formula, case, functional, remark, atom-averaged electrostatic potential of layer 5 minus that of layer 4 (counting from the bottom) [mV], interlayer electron transfer from layer 4 up to layer 5 [×10¹² cm⁻²]
5-layer stack of MoS2 in AbA CaC AcA CaC AcA stacking, "sites labeled bottom to top, uppercase for anions and lowercase for cations", r2SCAN+rVV10, not checked against measurements, -7.5, 0.07
a 5-layer stack of WSe2 in AbA CaC BcB AbA BaB stacking, "sites lettered from the bottom, anions in capitals", r2SCAN+rVV10, not checked against measurements, -6.8, 0.11